Calculated properties

Within harmonic transition-state theory on rev-vdW-DF2, the decomposition AlH(CH3)* → AlH* + CH3* on θ-CuAl2(101) with Al/Cu termination (remark: this method missed its lab check on barriers) is found to have a log10 of the forward rate constant in s⁻¹ at 200 °C of 4.4, a log10 of the forward rate constant in s⁻¹ at 300 °C of 5.9, a log10 of the forward rate constant in s⁻¹ at 400 °C of 6.8 and a log10(k_rev/s⁻¹) at 300 °C, per site at unit coverages of 7.7.